Simulation summary

Crystal	Symmetry	Case	Theory	Remark	Ionization energy [eV]
In4TeSeS2	Pm	nanosheet, 1 layer	r2SCAN+D3(BJ)	doubtful	5.86
alpha-CdSO4	Pmn21	(100) surface, 13.2 Å film	DFT (PBE)	-	7.62